DFT results

RPBE//rev-vdW-DF2 run on BH₂OH(a) → BH₂(a) + OH(a) on the molybdenum (111) surface finished: E_TS − E_IS, with the adsorbed reactant as initial state = 0.27 eV, transition-state energy relative to the gas-phase reactant = -0.89 eV
RPBE//rev-vdW-DF2 run on reaction RuCp(CO)* → Ru(Cp)* + CO* on Ru(10-15) finished: E_TS − E_IS, with the adsorbed reactant as initial state = 0.25 eV